| formula | space group | system | method | remark | result | observed |
|---|---|---|---|---|---|---|
| rhombohedral PbTi<sub>2</sub>MnO<sub>6</sub> | R3, No. 146 | - | LDA | doubtful | m<sub>h</sub>* (harmonic average over directions) 3.836 m_0 | - |
| monoclinic Zn<sub>2</sub>CdMgO<sub>4</sub> | Cm, No. 8 | uniaxial strain ε = -3% along [010] | PBEsol | - | computed E<sub>g</sub>^dir 0.720 eV | - |
| orthorhombic BPO<sub>4</sub> (boron phosphate) | I222, No. 23 | - | HSE06@PBE | - | computed band-gap energy 7.97 eV | - |
| 2H-PbI2 | P-3m1 | - | GW (G₀W₀@PBE) | - | computed band-gap energy 3.03 eV | band gap 2.32 eV (298 K, direct) |